* Lu2Pd (I4/mmm), compare: structure: PBEsol against the same structure E − E<sub>ref</sub> (PBEsol, ref: lower-energy structure in the trial report) 81 meV/atom
* CrVO4-type AlPO<sub>4</sub>, compare: structure: PBEsol against the same structure E − E<sub>ref</sub> (PBEsol, ref: lower-energy structure in the trial report) 38 meV/atom
* tetragonal Te<sub>2</sub>I (P4/nmm, #129), compare: structure: PBEsol against the same structure E − E<sub>ref</sub> (PBEsol, ref: lower-energy structure in the trial report) 46 meV/atom